Crystal	System	Theory	Remark	Result
fluorine-passivated wurtzite ZnO(10-10) with 11.9 fluorine atoms per nm²	ligand transfer F* + Hacac → acac* + HF, which hands acac to a top Zn atom (originally bonded to 4 F and 1 O), 1.34 nm² supercell	r2SCAN+rVV10	this method missed its lab check on barriers; a higher saddle may lie on the way; the surface is metastable, as it has a lower form	activation barrier (from the adsorbed state) 0.51 eV; transition-state energy (relative to the separated reactants) -0.77 eV; reverse barrier (from the adsorbed products) 0.05 eV; overall barrier (largest rise from any state to a later one, desorption included) 0.72 eV
a-Si<sub>3</sub>N<sub>4</sub> with 4.3 NH<sub>2</sub>/nm² and 4.3 NH/nm²	reaction RuCpEt(CO)2 → RuC9H10O2* (in which the surface's Si-N bond parts; RuCpEt(CO)2 = dicarbonyl(cyclopentadienyl)(ethyl)ruthenium), surface cell area 1.16 nm²	ωB97M-V//r2SCAN+rVV10	r2SCAN+rVV10 missed its lab check on barriers; its edge-sharing tetrahedra may be unusually reactive; one patch of a glass that a learned potential made; the slab has a lower form	activation barrier (from the adsorbed state) 1.31 eV; transition-state energy (relative to the separated reactants) 0.44 eV
H/AlN(000-1)	reaction In(CH3)3(g) + H* → In(CH3)2* + CH4(g) (exchange with a surface group; the molecule's C atom bonds to the surface group's H atom, and the rest of the molecule stays on the surface) at a surface N atom, fractional H surface coverage 0.75, slab supercell with 1.00 nm² surface area per side	rev-vdW-DF2//r2SCAN+rVV10	not checked against measurements	activation barrier (from the adsorbed state) 1.24 eV; transition-state energy (relative to the separated reactants) -0.28 eV; reverse barrier (from the adsorbed products) 1.09 eV
α-cristobalite SiO<sub>2</sub>(101) terminated by 4.9 non-geminal single silanol groups per nm²	reaction O-H* + MoCl5 → O-MoCl4* + HCl (first ligand exchange), 1.63 nm² supercell	HSE06-D3(BJ)//r2SCAN+rVV10 with a CCSD(T) cluster correction	r2SCAN+rVV10 missed its lab check on barriers	activation barrier (from the adsorbed state) 0.55 eV; transition-state energy (relative to the separated reactants) -0.50 eV; reverse barrier (from an intermediate) 0.61 eV; overall barrier (largest rise from any state to a later one, desorption included) 0.55 eV
hydroxylated monoclinic HfO2(001), with 7.6 bridging OH per nm²	etch step *Hf + *OH + HF(g) → *Hf-F + H2O(g) (HF turning OH into H2O), 1.06 nm² cell	rev-vdW-DF2//r2SCAN+rVV10	not checked against measurements; the barrier may be largely the molecule's release from another site	activation barrier (from the adsorbed state) 0.30 eV; transition-state energy (relative to the separated reactants) -0.38 eV; reverse barrier (from the adsorbed products) 0.38 eV
OH-terminated amorphous TiO<sub>2</sub> (4.1 groups/nm²) bearing O-Ru(PhEt)(Et-chd·H)* formed from Ru(PhEt)(Et-chd) and O-H*	reaction Ru(PhEt)(Et-chd·H)* + H2 → Ru(Et-chd·H)(H2)* + PhEt (with the co-reactant's H-H bond parted), surface cell area 1.46 nm²	HSE06-D3(BJ)//r2SCAN+rVV10	not checked against measurements; a lower path may exist; from a constrained structure, not a true saddle; one patch of a glass that a learned potential made; the precursor's own reaction is doubtful	activation barrier (from the adsorbed state) 0.39 eV; transition-state energy (relative to the separated reactants) 0.26 eV
amorphous Al2O3	reaction Al-O + NH3 → Al-NH2 + H-O of one molecule with one Al-O bond, at the bond with the lowest transition state found	PBE0-D3(BJ) on r2SCAN+rVV10 geometries	barely checked against measurements; a learned potential made the glass; probably about 0.2 eV too low, to judge by coupled cluster on molecules; the search is unsure in glasses with a metal; the molecule may have easier ways to react	activation barrier (from the molecule's lowest state beside the bond) 0.82 eV
Re(0001) with 3.8 F per nm² on its terrace	etch step *ReF + *F → ReF2(g) (the Re is an adatom, and takes F from the terrace), 1.05 nm² cell	r2SCAN+rVV10	not checked against measurements	activation barrier 0.67 eV; reverse barrier (from the adsorbed products) 0.83 eV
bare Rh(111)	reaction MoO2Cl2 → MoO2Cl* + Cl* (dissociative adsorption), 0.99 nm² cell	r2SCAN+rVV10	this method missed its lab check on barriers; no saddle was found; r2SCAN+rVV10's magnetism here may be an artefact	activation barrier (from the start of the path) 0.00 eV
mono-H-terminated Si(100)-(2×1) (one H bonded to each dimer atom)	etch step (*Si)2SiF2 + HF(g) + H2O(g) → (*Si)SiF3 + *SiH + H2O(g) (HF breaking the Si-Si back bond, with H2O as the proton's relay; once the site has reacted with 1 HF), 1.18 nm² supercell	HSE06-D3(BJ)//r2SCAN+rVV10	r2SCAN+rVV10 missed its lab check on barriers	activation barrier (from the adsorbed state) 1.41 eV; transition-state energy (relative to the separated reactants) 0.68 eV; reverse barrier (from the adsorbed products) 1.83 eV
Pt(111) at a terrace loading of 8.4 F/nm²	etch step *PtF3 + *F → PtF4(g) (the Pt is an adatom, and takes F from the terrace), 1.07 nm² supercell	rev-vdW-DF2//r2SCAN+rVV10	not checked against measurements; a higher saddle may lie on the way; its electronic state is in doubt	activation barrier 0.54 eV
otherwise H-passivated GaN(0001) slab with the 2×2 N-adatom structure	reaction C2H5* + H* → C2H6(g) (recombinative desorption) at an adatom and the nearest rest atom (N-C2H5 and Ga-H), 1.05 nm² supercell	HSE06-D3(BJ)//r2SCAN+rVV10	r2SCAN+rVV10 missed its lab check on barriers; the reference surface relaxed to a lower form	activation barrier 4.05 eV; reverse barrier (from the adsorbed products) 2.22 eV
amorphous hydrogenated silicon-rich nitride (SiN:H) with 13 atomic percent hydrogen (simulation cell Si<sub>52</sub>N<sub>56</sub>H<sub>16</sub>)	reaction Si-H + H2O → Si-OH + H2 of one molecule with one Si-H bond, at the bond with the lowest TS energy found	rev-vdW-DF2 on r2SCAN+rVV10 geometries	barely checked against measurements; the glass is a bond-switching model; probably about 0.2 eV too low, to judge by coupled cluster on molecules	activation barrier (from the molecule's lowest state beside the bond) 0.69 eV
W(110), with half a layer of O in threefold hollows (2×1)	reaction MoO2Cl2 → MoO2Cl* + Cl* (dissociative adsorption), 1.13 nm² cell	r2SCAN+rVV10	this method missed its lab check on barriers; a lower path may exist; no saddle was found	activation barrier (from the start of the path) 0.00 eV
PSG with a 1:8 P:Si atomic ratio (modeled as Si<sub>32</sub>P<sub>4</sub>O<sub>74</sub>)	reaction P=O + NH3 → P(NH2)-OH of one molecule with one P=O bond, for one 1.45 Å P=O bond chosen for a low-energy transition state, attacked P bonded to 4 O, double-bonded O to 1 P	r2SCAN on r2SCAN+rVV10 geometries	barely checked against measurements; the glass is a bond-switching model; other bonds change too; probably about 0.2 eV too low, to judge by coupled cluster on molecules; includes the molecule's move from another atom, where it may react more easily	activation barrier (from the molecule's lowest state beside the bond) 1.63 eV
hydrogenated amorphous silicon carbide (SiC:H) with 42% H (modelled as Si40C44H60)	reaction Si-CH3 + H2O → Si-OH + CH4 of one molecule with one Si-CH3 bond, at the bond with the lowest transition state found	r2SCAN on r2SCAN+rVV10 geometries	barely checked against measurements; the glass is a bond-switching model; probably about 0.2 eV too low, to judge by coupled cluster on molecules	activation barrier (from the molecule's lowest state beside the bond) 1.77 eV
GaAs(110), outermost Ga atoms each bonded to one OH, outermost As atoms each bonded to one H	reaction O-H* + HfCl4 → O-HfCl3* + HCl (first ligand exchange), 1.35 nm² supercell	HSE06-D3(BJ)//r2SCAN+rVV10	r2SCAN+rVV10 missed its lab check on barriers	activation barrier (from the adsorbed state) 0.61 eV; transition-state energy (relative to the separated reactants) -1.24 eV; reverse barrier (from the adsorbed products) 0.05 eV; overall barrier (largest rise from any state to a later one, desorption included) 0.77 eV
(2×1)-reconstructed Ge(100) surface with each dimer atom capped by a single H	etch step (*Ge)2(*GeH)GeH + MeOH(g) → (*Ge)2(*GeH)Ge(OCH3) + H2(g) (MeOH replacing H), cell area 1.28 nm²	RPBE//r2SCAN+rVV10	r2SCAN+rVV10 missed its lab check on barriers	activation barrier (from the adsorbed state) 1.70 eV; transition-state energy (relative to the separated reactants) 1.88 eV; reverse barrier (from the adsorbed products) 1.69 eV; overall barrier (largest rise from any state to a later one, desorption included) 1.88 eV
4H-SiC(000-1), otherwise H-terminated	reaction SiHCl(g) → SiHCl* (addition to dangling bonds; the Si atom bridges the two sites) at two neighbouring top atoms (bare C and bare C), 0.98 nm² supercell	rev-vdW-DF2//r2SCAN+rVV10	r2SCAN+rVV10 missed its lab check on barriers; a spin crossing wasn't calculated; the saddle may be that of another motion	activation barrier (from the adsorbed state) 0.07 eV; transition-state energy (relative to the separated reactants) -2.89 eV; reverse barrier 1.78 eV
hydrogenated amorphous silicon carbonitride (SiCN:H) with 21% H (modelled as Si46N32C26H28)	reaction Si-N + H2O → Si-OH + H-N of one molecule with one Si-N bond, mean over 3 typical bonds	PBE0-D3(BJ) on r2SCAN+rVV10 geometries	barely checked against measurements; the glass is a bond-switching model; this glass's gap and easiest reactions may be those of defects; probably about 0.2 eV too low, to judge by coupled cluster on molecules; many such bonds gave no path; at some sites the attacked bond doesn't fully break; at some sites a higher saddle may lie on the way; at some sites it includes the molecule's move from another atom, where it may react more easily	activation barrier (from the molecule's lowest state beside the bond) 1.80 eV
otherwise clean Si(001)-2×1, with its top layer of Ge	reaction SnH2* → Sn* + H2(g) (elimination from an adsorbed fragment; the group's H leaves with one of its own H atoms) bridging the two atoms of one dimer (Ge and Ge), 2.36 nm² cell	RPBE//r2SCAN+rVV10	not checked against measurements; the surface rearranged as it relaxed	activation barrier (from the start of the path) 0.78 eV; reverse barrier (from the adsorbed products) 0.97 eV
ZrO<sub>2</sub> glass	reaction Zr-O + NH3 → Zr-NH2 + H-O of one molecule with one Zr-O bond, one scissile bond of 2.03 Å selected for a low-lying transition state, with 7 O around the target Zr and 3 Zr around the leaving O, whose other bonds are at 106° and 110° to it	r2SCAN+rVV10	barely checked against measurements; a learned potential made the glass; other bonds change too; probably about 0.2 eV too low, to judge by coupled cluster on molecules; the search is unsure in glasses with a metal; includes the molecule's move from another atom, where it may react more easily; the attacked bond doesn't fully break	activation barrier (from the molecule's lowest state beside the bond) 0.57 eV
TiN (100), bare	reaction SiPh(OMe)3 → SiPh(OMe)2* + OMe* (SiPh(OMe)3 = trimethoxy(phenyl)silane), surface cell area 1.16 nm²	optB88-vdW//r2SCAN+rVV10	r2SCAN+rVV10 missed its lab check on barriers; crowded by its periodic images	activation barrier (from the adsorbed state) 1.02 eV; transition-state energy (relative to the separated reactants) -1.25 eV
Mo(110) with 0.9 Br per nm² on its terrace	etch step *MoBr2 + *Br → MoBr3(g) (the Mo is an adatom, and takes Br from the terrace), 1.12 nm² cell	r2SCAN+rVV10	not checked against measurements; a higher saddle may lie on the way; other bonds change too; the saddle may be that of another motion	activation barrier 0.71 eV; reverse barrier (from the adsorbed products) 0.12 eV
bare Cu(111)	reaction PhPO3H2 → C6H6O3P* + H* (by C-H scission; PhPO3H2 = phenylphosphonic acid), 0.88 nm² cell	optB88-vdW//r2SCAN+rVV10	r2SCAN+rVV10 missed its lab check on barriers	activation barrier (from the adsorbed state) 1.98 eV; transition-state energy (relative to the separated reactants) 0.75 eV
Co(0001) at a terrace loading of 7.1 Cl/nm²	etch step *CoCl + *Cl → CoCl2(g) (the Co is an adatom, and takes Cl from the terrace), 0.84 nm² supercell	rev-vdW-DF2//r2SCAN+rVV10	not checked against measurements	activation barrier 0.09 eV
Ru(0001) (clean surface)	reaction PhSH → S* + C6H5* + H* (in which further bonds part too; PhSH = benzenethiol), surface cell area 1.01 nm²	rev-vdW-DF2//r2SCAN+rVV10	r2SCAN+rVV10 missed its lab check on barriers	activation barrier (from the adsorbed state) 0.51 eV; transition-state energy (relative to the separated reactants) -2.65 eV